Q: What does r2SCAN give for a (001) slab of LaPd$_{2}$Ga$_{2}$ [P4/nmm, No. 129] (La termination above Pd)?
A: The work function is 2.22 eV.

Q: What does r2SCAN with HSE06 band edges give for the Cr$_{\mathrm{Cu}}$ defect in wurtzite-stannite Cu$_{2}$HgGeS$_{4}$ (in the growth environment that most promotes this defect)?
A: The formation energy with Fermi level at valence band top (charge +3) is 1.87 eV, the formation energy with Fermi level at valence band top (charge +2) is 1.21 eV, the formation energy with Fermi level at valence band top (charge +1) is 0.90 eV and the formation energy with Fermi level at valence band top (charge 0) is 1.84 eV.

Task: estimate the r2SCAN+rVV10 result for a (10$\bar{1}$) slab of dioxomolybdenum(VI) nitrate [P2$_{1}$/c, No. 14] (a half layer of O termination above N, 2 O, O, Mo, O, a half layer of O and 2 O, from the bulk band edges).
Answer: electron affinity 5.38 eV

Q: What does r2SCAN give for the (001) surface of SnIrS [P21/c] (ending in S over Sn)?
A: The outer atoms move out from slab middle (S) is -0.43 Å.

Q: What does r2SCAN with HSE06 band edges give for C on Sb's site in TbPtSb [F-43m] (in the growth that favours it most)?
A: The formation energy with Fermi level at valence band top (charge +1) is 5.64 eV, the formation energy with Fermi level at valence band top (charge 0) is 5.05 eV and the formation energy with Fermi level at valence band top (charge -1) is 5.06 eV.

Q: What does HSE06 give for the Sr$_{\mathrm{Hf}}$–W$_{\mathrm{Hf}}$ pair in monoclinic hafnium dioxide [P2$_{1}$/c, No. 14] (remark: shallow levels aren't counted)?
A: The lowest stable charge is -3 e.

Task: estimate the r2SCAN with HSE06 band edges result for the O$_{\mathrm{N}}$ defect in wurtzite-derived Zn$_{3}$WN$_{4}$ (Wyckoff position 2a at (0, 0.83, 0.15), chemical potentials set by the host's decomposition phases).
Answer: formation energy with Fermi level at valence band top (charge +1) -1.76 eV, formation energy with Fermi level at valence band top (charge 0) 1.34 eV and formation energy with Fermi level at valence band top (charge -1) 4.97 eV

Q: What does DD-RSH-CAM give for the Se$_{\mathrm{i}}$ defect in rock-salt calcium monoselenide [Fm$\bar{3}$m, No. 225]?
A: The transition level above valence band (+2/+1) is 0.21 eV, the transition level below conduction band (+2/+1) is 3.40 eV, the transition level above valence band (+1/0) is 0.59 eV and the transition level below conduction band (+1/0) is 3.02 eV.